SCAN predicts that SnNb$_4$C$_2$P (space group P$\bar{6}$m2) has a V/N of 15 Å³/atom.
HSE06 predicts that β-RbSiH$_3$ has an E$_{form}$ of -0.2 eV atom⁻¹.
r2SCAN gives Al$_2$Rh$_2$Y (space group Fmmm) a V/N of 18 Å³/atom.
HSE06 gives tetragonal InAgSe$_2$ (ε_[110] = -1.5%, uniaxial) a theoretical band gap E$_g$ of 1.0 eV. When unstrained InAgSe2 (I-42d) is measured, the band gap is 1.18 eV.
HSE06 predicts that ScYS$_2$ (space group P4/mmm) (remark: doubtful: it includes the strain energy of another functional's geometry) has an alloy formation enthalpy from the Fm$\bar{3}$m parent compounds ScS and YS of 39.73 meV per atom.
PBEsol gives SnGeS$_4$ (space group P$\bar{4}$2c) (remark: doubtful) a directionally averaged hole effective mass (harmonic mean) of 7.344 mₑ.
BLYP gives tetragonal Sc₂CrAuC (space group P4/mmm) (at 4 GPa) (remark: doubtful: differences from other cells or methods may come from unequal k-meshes, smearings or other settings) a maximum spin magnetic moment on a single atom of 2.213 Bohr magnetons.
r2SCAN predicts that Hg$_3$CdSe$_2$STe (space group Cm) has an average distance d$_{avg}$ from Se to the 4 nearest atoms of 2.686 angstrom and an average distance d$_{avg}$ from S to the 4 nearest atoms of 2.596 angstrom.
r2SCAN predicts that Zn$_3$Be$_3$S$_5$Se (space group P3m1) (-2% (0001) biaxial strain) (remark: without LO-TO splitting) has a highest optical phonon frequency at Γ of 635 cm⁻¹.
PBEsol predicts that Ba$_3$GeO$_5$ (space group P$\bar{4}$3m) has a Hill-averaged shear modulus G$_H$ of 24.26 GPa, an E$_{Hill}$ of 65.94 GPa, a C$_{11}$ of 101.2 GPa, a C$_{12}$ of 66.22 GPa and a C$_{44}$ of 30.23 GPa.
HSE06 predicts that Cd$_2$SrO$_3$ (space group Cmmm) (lattice fixed to that of SrCu$_2$O$_3$) (remark: doubtful) has a theoretical E$_g$ (direct) of 0.710 eV.
r2SCAN gives K2LiTlCl6 (space group Fm-3m) a lowest q = 0 optical phonon frequency ν$_{opt}$ (minus sign if imaginary) of -62.64 cm⁻¹, an ε$_∞$ (isotropic average) of 3.022, a mean long-wavelength refractive index of 1.738 and a refractive index difference n$_e$ − n$_o$ of 0.000.